Calculations on Zr3TaS8 in R-3m with r²SCAN+D3(BJ) yield an average DOS within approximately ±0.4 eV of the Fermi level of 0.320 states/eV per atom. Calculations on a (101)-cut slab of Pt4Ag (~10 Å thick ({531} of the parent cubic lattice), outermost Pt replaced by Ni) with DFT (PBEsol) yield a ⟨d_NN⟩ of 2.551 Å, a distance between the outermost atomic planes of 8.351 Å and a distance from a substituted site to the nearest host atom in the film of 2.421 Å. With DFT (LDA), we obtain for orthorhombic AgCu6(100) surface in Immm, No. 71 (6.6 Å thin film) (remark: doubtful: it includes the strain energy of another functional's geometry) a surface energy σ of 2.24 J/m^2. With PET-MAD-S 1.6 (machine-learned potential), we obtain for the Si_C defect (next to 1 Al) in tetragonal Y5Al3C4 in P4/mbm, No. 127 (substituted fraction x = 1/16) a ΔE_sub of 1.82 eV. Calculations on the Mn_Ni defect in orthorhombic NiAl3 in Pnma, No. 62 (substituted fraction x = 1/8) with DFT (r2SCAN) yield a lattice parameter a of 6.673 Å, a cell length b of 7.296 Å, a unit cell dimension c of 4.724 Å, an average distance from the dopant site to its 9 nearest neighbors of 2.454 Å and a ΔV_atom/V_atom of 0.384 %. With DFT (r2SCAN), we obtain for a (100)-cut slab of LaAg4Al2 (roughly 10 angstroms thick, using the ordered phase's crystallographic axes, outermost silver atoms replaced by copper) (remark: doubtful) an average DOS within approximately ±0.2 eV of the Fermi level of 0.467 states/eV per atom. Calculations on a neutral Pt-on-Al antisite (next to 6 Al, 6 Ni and 2 Pt) in PtNi5Al6 in Pmmm (24-atom cell, from the pure elements) with DFT (r2SCAN) yield a defect formation energy of 0.84 eV. With optPBE-vdW, we obtain for cubic Cs2KMoCl6 in Fm-3m, No. 225 a cell volume per atom of 32.0 Å3/atom. Calculations on a neutral O vacancy (site 4 of 6) in Sc3ZrO6 in P21/m (40-atom cell) with DFT (r2SCAN) yield an average displacement of first-nearest-neighbor atoms away from the defect site of 0.038 Å and a largest displacement magnitude among host-lattice atoms of 0.060 Å. Calculations on tetragonal Ta6Ir5Ru3Al2 in I4mm, No. 107 with TM yield an average DOS within approximately ±0.4 eV of the Fermi level of 0.692 states/eV per atom. With WC, we obtain for trigonal NbTi2SiC4 in P3m1, No. 156 a theoretical energy gap of 0.00 eV. With optB88-vdW, we obtain for a neutral Sb interstitial in HfMoSb4 in Cm (48-atom cell, from the pure elements) (remark: doubtful: it includes the strain energy of another functional's geometry) a defect formation energy of 4.90 eV. With DFT (LDA), we obtain for orthorhombic InTeS(100) surface in Cmcm, No. 63 (7.8 Å thin film) an electron work function of 5.31 eV. With DFT (LDA), we obtain for the Au_Mg^{0} defect (7-fold site) in rhombohedral Mg4NiAu2 in R-3m, No. 166 (supercell size: 28 atoms, reference: pure elements) (remark: doubtful: it includes the strain energy of another functional's geometry) a defect formation energy of 0.59 eV. Calculations on orthorhombic HoCuS2 in Pnma, No. 62 with hybrid DFT (HSE06) (remark: not the ground state) yield a magnetic moment per atom of 1.00 μB/atom. Calculations on the I_S defect (next to 3 Zr) in trigonal HfZrSSe3 in P3m1, No. 156 (substituted fraction x = 1/6) with r²SCAN+D3(BJ) (remark: doubtful: the moment doesn't fit the electron count, so bands are partly filled on this k-mesh) yield a total spin moment m_s of the cell of 0.595 μB and a maximum site-projected spin moment of 0.099 μB. With DFT (r2SCAN), we obtain for orthorhombic AuAg4In(010) surface in Cmmm, No. 65 (12.5 Å thin film) a ⟨d_NN⟩ of 2.912 Å, a z_max − z_min of the slab's atomic positions of 10.47 Å and a shortest interatomic distance of 2.885 Å. With hybrid DFT (HSE06), we obtain for Zn substituting for Si in CsCl-type CoSi in Pm-3m (1 in 16) an average DOS within approximately ±0.4 eV of the Fermi level of 0.103 states/eV per atom, a spin polarization around the Fermi energy of 47.08 %, a total spin moment m_s of the cell of 14.39 μB and a maximum site-projected spin moment of 1.069 μB. Calculations on Ga2AlTe4 in I-42m with AM05 yield a formation energy of -0.27 eV atom⁻¹. With DFT (r2SCAN), we obtain for Mn4CuAl5 in P4/mmm a magnetic moment per atom of 1.08 μB/atom. With DFT (PBEsol), we obtain for orthorhombic TiV2WN2(100) surface in Imm2, No. 44 (3.9 Å thin film) an electron work function of 3.50 eV. With HSE12s, we obtain for the Hf_Ta^{0} defect (next to 4 Hf, 4 Si and 7 Ta) in orthorhombic HfTa3Si2 in Fmm2, No. 42 (36-atom host supercell) an average DOS within approximately ±0.4 eV of the Fermi level of 0.447 states/eV per atom. With DFT (LDA), we obtain for cubic MnIrCoAl(110) surface in F-43m, No. 216 (10.3 Å thin film) (remark: doubtful: it includes the strain energy of another functional's geometry) a surface energy σ of 2.64 J/m^2. Calculations on the In_Ag defect in orthorhombic Au2Ag in Fddd, No. 70 (substituted fraction x = 1/8) with DFT (PBEsol) yield a ΔE_sub of -0.55 eV.